| Compound | Space group | Theory | Magnetization M [μ_B/atom] |
|---|---|---|---|
| lithium magnesium germanate (Li2MgGeO4) | Pc | r2SCAN | 0.00 |
| GaNiY3 | C2/m | r2SCAN | 0.19 |
| Ga2PtIrBa2 | P21 | r2SCAN+rVV10 | 0.00 |
| InCuK2Cl6 | R3 | rev-vdW-DF2 | 0.00 |